First-principles data

hexagonal TiCo6Ge6 (P6/mmm, #191), biaxially strained by -2% in the (11-20) plane by DFT (PBEsol) => strain perpendicular to the (11-20) plane 1.479 %
trigonal ordered ZrW0.5Mo1.5N3 (P3m1, #156), biaxially strained by -1% in the (11-20) plane by r2SCAN meta-GGA => strain perpendicular to the (11-20) plane 0.785 %
hexagonal TaN (P6_3/mmc, #194), biaxially strained by -1.5% in the (11-20) plane by r2SCAN meta-GGA => strain perpendicular to the (11-20) plane 0.993 %
trigonal Zn2AsBr (P3m1, #156), biaxially strained by -1.5% in the (11-20) plane by DFT-LDA => strain perpendicular to the (11-20) plane 1.395 %
trigonal ordered Hf1.5Zr1.5Al3C5 (P3m1, #156), biaxially strained by +1.5% in the (11-20) plane by r2SCAN meta-GGA => strain perpendicular to the (11-20) plane -0.665 %
rhombohedral Pb4SnS4Se (R3m, #160), biaxially strained by -1.6% in the (11-20) plane by DFT (PBE) => strain perpendicular to the (11-20) plane 1.216 %
hexagonal AlMoCo6 (P-6m2, #187), biaxially strained by -1.6% in the (11-20) plane by DFT (PBE) => strain perpendicular to the (11-20) plane 1.686 %
trigonal YAl5N6 (P3m1, #156), biaxially strained by +4.5% in the (11-20) plane by DFT (PBE) => strain perpendicular to the (11-20) plane -2.170 %
trigonal NbSiC2 (P3m1, #156), biaxially strained by +1.2% in the (11-20) plane by DFT (PBE) => strain perpendicular to the (11-20) plane -0.744 %
hexagonal GaNbC2 (P6_3mc, #186), biaxially strained by -1.5% in the (11-20) plane by DFT (PBEsol) => strain perpendicular to the (11-20) plane 1.517 %
hexagonal InNbC2 (P6_3mc, #186), biaxially strained by -1.2% in the (11-20) plane by DFT (PBEsol) => strain perpendicular to the (11-20) plane 1.199 %
hexagonal Mg17La2 (P6_3/mmc, #194), biaxially strained by -3% in the (11-20) plane by DFT (PBE) => strain perpendicular to the (11-20) plane 1.677 %